trigonal Mg2Y2LuIn (space group No. 164) was studied in r2SCAN, where its density equals 5.428 g/cm³, its mean distance to the nearest neighbour equals 3.168 Å, its lattice constant a equals 5.299 Å, its lattice constant c equals 6.494 Å, its mean distance from Y to its 8 nearest neighbours equals 3.255 Å and its mean distance from Lu to its 8 nearest neighbours equals 3.228 Å.
GaAlAsBi (space group R3m) was studied in r2SCAN, where its density equals 5.791 g/cm³, its mean distance to the nearest neighbour equals 2.554 Å, its lattice constant a equals 4.252 Å, its lattice constant c equals 41.83 Å and its mean distance from the Bi site to its 4 nearest neighbours equals 2.683 Å.
Within r2SCAN, tetragonal CuGaSe2 (space group No. 115) is found to have a density of 5.548 g/cm³, a mean distance to the nearest neighbour of 2.407 Å, a lattice constant a of 3.929 Å, a lattice constant c of 5.646 Å and a mean distance from the Cu site to its 4 nearest neighbours of 2.395 Å. Measurements on CuGaSe2 (chalcopyrite, I-42d) find a density of 5.57 g/cm³ (X-ray density, X-ray diffraction).
Within r²SCAN+D3(BJ), gamma′-GaSe is found to have a density of 5.018 g/cm³, a mean distance to the nearest neighbour of 2.441 Å, a lattice constant a of 3.765 Å, a lattice constant c of 24.05 Å and a mean distance from the Se site to its 3 nearest neighbours of 2.458 Å. When GaSe (hexagonal, P63/mmc) is measured, the density is 5.03 g/cm³.
cubic Sr2Si (space group Fm-3m) (+1.6% biaxial strain in the (001) plane) was studied in r2SCAN, where its density equals 2.959 g/cm³, its mean distance to the nearest neighbour equals 3.334 Å, its shortest distance from Sr to its first shell of neighbours equals 3.334 Å, its longest distance from Sr to its first shell of neighbours equals 3.334 Å and its strain normal to the (001) plane equals -0.481 %.
Within r2SCAN, rhombohedral ZrMoC2 (space group No. 160) is found to have a density of 6.070 g/cm³, a mean distance to the nearest neighbour of 2.064 Å, a lattice constant a of 3.461 Å, a lattice constant c of 33.42 Å and a mean distance from the Mo site to its 4 nearest neighbours of 2.040 Å.
Within r2SCAN, orthorhombic TaV2Pd2 (space group No. 69) is found to have a density of 11.04 g/cm³, a mean distance to the nearest neighbour of 2.617 Å, a mean distance from Ta to its 14 nearest neighbours of 2.868 Å and a mean distance from V to its 14 nearest neighbours of 2.859 Å.
cubic Y6InBiO2 (space group No. 225) (-0.5% uniaxial strain along [110]) was studied in r2SCAN, where its density equals 6.743 g/cm³, its mean distance to the nearest neighbour equals 2.586 Å, its shortest distance from In to its first shell of neighbours equals 3.368 Å, its longest distance from In to its first shell of neighbours equals 3.388 Å and its mean transverse strain equals 0.174 %.
orthorhombic MoCuNi2 (space group No. 25) was studied in r2SCAN, where its density equals 9.578 g/cm³, its mean distance to the nearest neighbour equals 2.519 Å, its lattice constant a equals 2.532 Å, its lattice constant b equals 4.226 Å, its lattice constant c equals 4.486 Å and its mean distance from the Cu site to its 12 nearest neighbours equals 2.571 Å.
monoclinic Y6SbAs3Se2 (space group No. 5) was studied in r2SCAN, where its density equals 5.678 g/cm³, its mean distance to the nearest neighbour equals 2.888 Å, its lattice constant a equals 7.188 Å, its lattice constant b equals 12.47 Å, its lattice constant c equals 7.180 Å and its β of the conventional cell equals 109.4 °.
Ca2Rh3Mg (space group R-3m) was studied in r2SCAN, where its density equals 6.180 g/cm³, its mean distance to the nearest neighbour equals 2.789 Å, its lattice constant a equals 5.521 Å, its lattice constant c equals 12.62 Å and its mean distance from the Mg site to its 6 nearest neighbours equals 2.639 Å.
GeSc4STe6 (space group P-3m1) was studied in r²SCAN+rVV10, where its density equals 5.223 g/cm³, its mean distance to the nearest neighbour equals 2.847 Å, its lattice constant a equals 4.054 Å, its lattice constant c equals 23.46 Å and its mean distance from the Sc site to its 6 nearest neighbours equals 2.875 Å.